Simulation summary

According to r²SCAN, O6Sr2TaZr (C2/m) has a reflectance (λ = 450 nm) of 6 %, a reflectance (λ = 550 nm) of 3 %, a reflectance (λ = 633 nm) of 2 % and a reflectance (λ = 650 nm) of 1 %.

At the r2SCAN+rVV10 level, C14H16MnN2O6 (P21/c) shows a nitrogen 2p occupation number per atom of 3.3, a VBM-referenced center of mass of the occupied N 2p partial DOS of -5.32 eV, a hydrogen 1s occupation number per atom of 0.6, a VBM-referenced center of mass of the occupied H 1s partial DOS of -6.92 eV, a manganese 3d occupation number per atom of 5.2 and a VBM-referenced center of mass of the occupied Mn 3d partial DOS of -1.76 eV.

According to r²SCAN, Bi3GaSb2O11 (Pc) has a mh* (∥ b) of 6.1 m0, an effective hole mass along a direction 3° from the a axis of 6.7 m0 and a mh* (3° from c*) of 9.3 m0.

According to r2SCAN+rVV10, GeHfTe (P4/nmm) has a maximum ρλ over the transport axes of 155 ×10⁻¹⁶ Ω m².